Formula  Space group  Theory  Atomic volume [Å³/atom]
PbK2Cl6  Fm-3m  r²SCAN+rVV10  27.9